Computed values

Calculations on Ru interstitial at the perfect 60° dislocation in Si (space group No. 227) (Burgers vector 1/2⟨110⟩, line along ⟨110⟩, glide plane (111), core structure: glide set, with a 5/7 ring and its core atoms paired along the line, one defect per 15.4 Å of line) with r²SCAN (remark: this method missed its lab check; the clean dislocation would itself be charged) yield a defect–dislocation interaction energy at defect charge q = 0, with attraction counted as positive of 0.94 eV.
With r²SCAN, we obtain for Si-site V at the C core of the vacancy-type Frank partial dislocation in SiC (space group No. 186) (4H polytype, b = 1/4[0001], line direction ⟨11-20⟩, fault plane (0001), lowest-energy core found, one defect every 12.3 Å along the line) (remark: this method missed its lab check in Si) a defect–dislocation interaction energy at defect charge q = 0, with attraction counted as positive of 1.79 eV, a defect–dislocation interaction energy at defect charge q = +1, with attraction counted as positive of 1.52 eV and a defect–dislocation interaction energy at defect charge q = -1, with attraction counted as positive of 2.12 eV.